Simulation summary

When Ca6S6Se2Zr (space group #225) is calculated with DFT-PBEsol, the volume is 24.2 Å^3/atom. We ran DFT-HSE06 on Cs3TaSe2Po2 (space group Fmm2) and found that its length of lattice vector a is 11.91 Å, its length of lattice vector b is 13.68 Å, its c lattice constant is 9.420 Å, its theoretical density is 5.000 g/cm^3 and its mean nearest-neighbour (NN) spacing is 2.933 Å. When K2P2Pt (space group #63) is calculated with PET-OMAD-S (machine-learned potential), the minimum optical phonon frequency ω_min at the Γ point (imaginary modes negative) is 48.48 cm^-1. We ran mBEEF on MoSTe (space group #216) and found that its DOS within ~0.4 eV of EF is 0.638 states/eV per atom. When AgNi2Ta (space group #123) (constrained to the VNi2Ag lattice) is calculated with MACE-MPA-0 (machine-learned potential) (remark: without LO-TO splitting), the top zone-centre optical mode is 231 cm^-1. When AsHfPTa (space group #187) is calculated with DFT-PBEsol, the volume is 17.4 Å^3/atom. When As2BaGeO8 (space group #12) is calculated with r2SCAN+D3(BJ)-ATM, the theoretical band-gap energy is 3.90 eV. When Al2HfMn3 (space group #123) (shear strain of +5.4% between the [100] and [001] directions) is calculated with PBEsol+DMFT, the largest lasting magnetic moment of any d shell in the paramagnetic regime is 2.820 μB and the maximum instantaneous local moment of a d shell is 3.135 μB. When Hf3Si4C7 (space group R3m) is calculated with MACE-MPA-0 (machine-learned potential), the volume is 12.9 Å^3/atom. When AlAuZr (space group #186) (constrained to the ZrAuGa lattice) is calculated with DFT-r2SCAN, the c-axis resistivity–mean free path product is 48.32 10⁻¹⁶ Ω m². When Ca2CdO3 (space group P-3m1) is calculated with DFT-r2SCAN, the theoretical density is 4.941 g/cm^3, the mean nearest-neighbour (NN) spacing is 2.372 Å, the length of lattice vector a is 3.385 Å, the c lattice constant is 8.148 Å and the average nearest-neighbor distance at the 6-coordinate Cd site is 2.379 Å. When Cu3Rh2 (space group #139) (under 16 GPa) is calculated with DFT-r2SCAN, the DOS within ~0.2 eV of EF is 0.841 states/eV per atom, the spin polarization ratio near the Fermi energy is -39.12 % and the largest atomic spin magnetic moment is 0.674 μB. We ran DFT-r2SCAN on RePt3 (space group I4/mmm) and found that its theoretical density is 21.43 g/cm^3, its mean nearest-neighbour (NN) spacing is 2.743 Å, its length of lattice vector a is 3.879 Å, its c lattice constant is 7.946 Å and its average nearest-neighbor distance at the 12-coordinate Re site is 2.765 Å. We ran B1WC on AgAsIn2S2 (space group #119) (under 1 GPa) and found that its volume is 24.7 Å^3/atom. We ran r2SCAN+SOC on TiCuGe (space group P4/nmm) (on the lattice of ZrCuGe) and found that its DOS within ~0.2 eV of EF is 0.565 states/eV per atom. When 2H-CuO2Sc (uniaxially strained by -3% along [1-100], zero transverse strain) is calculated with DFT-r2SCAN (remark: without LO-TO splitting), the top zone-centre optical mode is 766 cm^-1. When Pd3MgCu2 (space group P-3m1) is calculated with DFT-PBEsol, the ΔHf is -0.18 eV atom⁻¹. We ran DFT-HSE06 on Bi4KMg4Rb3 (space group #107) and found that its theoretical density is 4.781 g/cm^3, its mean nearest-neighbour (NN) spacing is 3.246 Å, its length of lattice vector a is 7.004 Å, its c lattice constant is 17.40 Å, its mean bond length at the Rb site for 9-fold coordination is 3.856 Å and its mean bond length at the K site for 9-fold coordination is 3.800 Å. When K2N4TiW (space group #82) is calculated with RS-DDH+SOC, the theoretical band-gap energy is 3.15 eV. When B2CO (space group #122) (under 5 GPa) is calculated with DFT-HSE06, the theoretical band-gap energy is 4.24 eV. When Ca3PbS6Sn2 (space group #12) is calculated with DFT-PBEsol, the volume is 23.5 Å^3/atom. We ran DFT-HSE06 on Ti2Nb3Fe (space group R-3m) and found that its ΔHf is 0.22 eV atom⁻¹. We ran PET-OMat-S (machine-learned potential) on LiRh2Sn (space group #225) and found that its volume is 14.9 Å^3/atom. When Co2Ge2NiPt (space group #25) is calculated with DFT-PBEsol, the net magnetic moment μ is 0.23 μ_B/atom.